Calculated properties

[HSE06 hybrid DFT] B11 TiAu, Pt-on-Ti substitution (Pt_Ti), substituted fraction x = 1/16: density of states within about 0.4 eV of the Fermi level = 0.424 states/eV per atom